First-principles data

Gd(NO3)(OH)2 (P21), (100) surface, ending in 2 O over H, from the bulk band edges / r2SCAN+rVV10 / ionization potential (IP): 7.65 eV
RhScO3 (#14), (10-1) surface, terminated by a half-occupied layer of O, with Sc beneath, from the bulk band edges / HSE06 hybrid DFT / ionization potential (IP): 5.78 eV